First-principles data

PBEsol predicts that NaSnF₂Br in P2₁/m has a min. internuclear distance of 2.116 Å. HSE06 predicts that CaZnP in C2/m has a min. internuclear distance of 2.491 Å. PBEsol gives Fe₂Pt₄Pd₃ in C2/m a min. internuclear distance of 2.686 Å. r2SCAN predicts that Pb₂Cd₂S₃Te in Cm has a min. internuclear distance of 2.658 Å. HSE06 gives MgCuInTe₃ in Cm a min. internuclear distance of 2.600 Å. PBEsol gives Ti₇Nb₃ in C2/m a min. internuclear distance of 2.650 Å. r2SCAN gives NaMoO₃F in P2₁/m a min. internuclear distance of 1.697 Å. r2SCAN predicts that Y₆Bi₅Te in C2/m has a min. internuclear distance of 3.120 Å. HSE06 gives KTlO in C2/m a min. internuclear distance of 2.329 Å. r2SCAN predicts that GaAl₃N₂P₂ in Cm has a min. internuclear distance of 1.889 Å. HSE06 predicts that ZrSnO4 in C2/c has a min. internuclear distance of 1.987 Å. r2SCAN predicts that Mg₂GaGe in P2₁/m has a min. internuclear distance of 2.537 Å. PBEsol gives TiCoSi in P2₁/m a min. internuclear distance of 2.251 Å. r2SCAN gives Na₂HgF₄ in C2/m a min. internuclear distance of 2.153 Å. PBEsol predicts that Mn3Pd7 in C2/m (remark: not the ground state) has a min. internuclear distance of 2.632 Å. HSE06 predicts that Cu₂HfSe₂Te in C2/m has a min. internuclear distance of 2.441 Å.